Simulation summary

BEEF-vdW gives a Fe-for-Au substitution (FeAu) in A15 Ta₃Au [Pm-3n] (1/8 substitution) (remark: doubtful: it includes the strain energy of another functional's geometry) an energy of substitution of -0.45 eV.

PBEsol+SOC predicts that the (100) facet of U₂SbN₂ [I4/mmm] (7.6 Å thick film) (remark: doubtful) has a net magnetic moment μ of 0.29 μ_B/atom.

r²SCAN predicts that the (110) facet of MnAl [Pm-3m] (18.5 Å thick film) has an E_surf of 1.46 J/m².

BLYP predicts that the (10-10) facet of AgCuAl₃ [P-3m1] (11.0 Å thick film) (remark: doubtful) has a D(E) averaged from about 0.2 eV below to about 0.2 eV above E_F of 0.398 states/eV per atom.

r²SCAN gives the (110) facet of Mg₂NiAg [Fm-3m] (6.7 Å thick film) a mean NN distance of 2.664 Å, a film thickness t from the outermost nuclear positions of 4.617 Å and a shortest nearest-neighbor distance of 2.548 Å.

GAM gives Ti₂PtSi₂ [P4/mbm] an atomic volume of 14.0 Å^3/atom.

vdW-DF2 predicts that a neutral vacancy on the Sr sublattice (VSr) (10-fold site) in Sr₃AlO₄H [I4/mcm] (vs. pure elements, 36 atoms/cell) (remark: doubtful: it includes the strain energy of another functional's geometry) has a defect formation enthalpy ΔH_f of 7.88 eV.

HSE06 gives a neutral Ag vacancy (site 4 of 4) in Ag4CuIn [P3m1] (24-atom cell) a D(E) averaged from about 0.4 eV below to about 0.4 eV above E_F of 0.240 states/eV per atom.